Calculated properties

[r2SCAN] ScTiRu2 [Fm-3m, no. 225]: 300 K resistivity of 8-nm-wide square nanowires from r2SCAN, corrected for spin-orbit interaction where applicable = 16.6 μΩ-cm, electron Drude lifetime τ_D at room temperature from r2SCAN, with spin–orbit correction if any = 21.6 fs, r2SCAN Ziman electron-phonon resistivity at 77 K, SOC-corrected where applicable = 0.72 μΩ-cm, plasma frequency ω_p (r²SCAN, with any spin-orbit correction) = 6.23 eV, (1/ρ)(dρ/dT) of the phonon-limited resistivity at room temperature in r2SCAN with any SOC correction = 0.379 % per K, ratio of the resistivity along the least conductive direction to that along the most conductive = 1.00
[r2SCAN] BiMg2O2(PO4) [Pnma, no. 62], (301) slab: E_vac − E_VBM = 5.33 eV
[r2SCAN+rVV10] Na2CuAs [Cmcm, no. 63]: phononic thermal conductivity κ_ph parallel to the crystallographic a axis at room temperature from the BTE at the r2SCAN level = 1.98 W/mK, κ_lat,b (300 K, BTE, r2SCAN) = 2.08 W/mK, lattice thermal conductivity along the c axis at room temperature (BTE, r2SCAN) = 3.05 W/mK, Λ_50 at room temperature (phonon BTE, r2SCAN) = 13.1 nm, directionally averaged lattice thermal conductivity κ_l at room temperature for a monoisotopic composition (Peierls–Boltzmann equation, r2SCAN) = 2.38 W/mK, fractional four-phonon contribution to the inverse lifetime of heat-carrying phonons at room temperature from Boltzmann transport theory at the r2SCAN level = 9.7 %
[HSE06+D3] 1T-stannic selenide: calculated minimum vertical gap between the valence and conduction bands = 1.84 eV, ρ = 6.21 g/cm³, energy relative to the most stable decomposition products = -63 meV per atom; vs measured: smallest direct gap 1.62 eV (CdI2 type (C6), direct transition, optical absorption), density 6.01 g/cm³ (trigonal)
[anisotropic Eliashberg theory in r2SCAN] Zr2ZnC [Cmcm, no. 63]: T_c (anisotropic Eliashberg, r2SCAN, any SOC correction included) = 0.0 K
[r2SCAN] Pd2Sb(150) slab [Cmc21, no. 36]: work function φ = 4.68 eV
[r2SCAN] TbCuOSe [P4/nmm]: enthalpy of formation = -2.21 eV per atom
[DD-r2SCANH with spin-orbit coupling] AgZnGaS3 [Cm]: bandgap difference (lowest direct − fundamental, DD-r2SCANH) = 0.05 eV
[r2SCAN] Mg4ZnTe5 [R3m, no. 160]: ε_∞ (r2SCAN) = 5.49
[Boltzmann equation in r2SCAN] Al2GeSe [I-42d]: Wigner coherence term as a fraction of the total lattice thermal conductivity at room temperature (r2SCAN, Boltzmann transport) = 1.10 %, anisotropy factor κ_lat(max)/κ_lat(min) at room temperature from the BTE with the r2SCAN meta-GGA = 1.06, minimum over directions of the lattice thermal conductivity κ_l at room temperature from r2SCAN Boltzmann transport = 21.74 W/mK, mean relative phonon linewidth at room temperature (r2SCAN) = 0.8 %, average lattice thermal conductivity at room temperature (r2SCAN) = 22.6 W/mK
[r2SCAN] Ag2Al2TeS3 [C2, no. 5]: K_0 = 60 GPa
[Eliashberg theory (on r2SCAN's linear response, with PBEsol's spin-orbit correction)] HfZr5N4 [C2/m, no. 12]: linear specific heat coefficient γ_el (r2SCAN, incl. any SOC correction) = 16.91 mJ/(mol K²), T_c (anisotropic Eliashberg, r2SCAN, any SOC correction included) = 3.5 K, dimensionless e-ph coupling constant = 0.59, isotropic Eliashberg T_c = 3.4 K, superconducting gap variation across the Fermi surface (r2SCAN, SOC-corrected where applicable) = 44 %, intrinsic London penetration depth from r²SCAN, with any correction for spin-orbit coupling = 74 nm
[r2SCAN] KNd(CO3)2(10-2) slab [Pmn21, no. 31]: surface energy γ = 0.51 J/m²
[r2SCAN+rVV10] TlSn2Te3(010) slab [Immm, no. 71]: work function φ = 4.66 eV
[r2SCAN+rVV10] CuMg2AlSe4(102) slab [I-42m, no. 121]: surface energy γ = 0.65 J/m²
[r2SCAN, from the optical spectrum] YRuGa3 [Pm-3m, no. 221]: free-carrier plasma frequency ω_p = 3.43 eV
[Boltzmann equation in r2SCAN] EuIr4In2Ge4 [I-42m]: Wigner coherence term as a fraction of the total lattice thermal conductivity at room temperature (r2SCAN, Boltzmann transport) = 4.71 %, mean relative phonon linewidth at room temperature (r2SCAN) = 1.8 %
[r2SCAN+rVV10] Ga4GeSb2Se [I-4, no. 82]: K_0 = 58 GPa
[Boltzmann equation in r2SCAN] SrMgCoN2 [C2/m, no. 12], temperature: 600: r2SCAN BTE mode-averaged phonon linewidth normalized by frequency at 600 K = 4.15 %, Wigner coherence term as a fraction of the total lattice thermal conductivity at 600 K (r2SCAN, Boltzmann transport) = 5.42 %
[Meep, on r2SCAN] Hg6Tl [P4/mmm]: wire-grid PER at 193 nm = -2.1 dB, wire grid polarizer transmission (193 nm) = 10 %
[r2SCAN] FeCo5Ga2 [P4/mmm]: total magnetic moment per atom = 1.35 μB per atom
[r2SCAN] Nb2Fe3Al(0001) slab [P63/mmc, no. 194]: surface energy γ = 2.54 J/m²
[r2SCAN] Zr8O2N3 [R-3m, no. 166]: rigidity modulus = 59 GPa, elastic modulus = 159 GPa
[r2SCAN] Y2GeO5 (yttrium oxyorthogermanate) [C2/c, no. 15]: ρ = 4.86 g/cm³, energy relative to the most stable decomposition products = -2 meV per atom, cohesive energy E_c = 6.47 eV per atom; vs measured: Y2GeO5 (phase not stated): density 4.83 g/cm³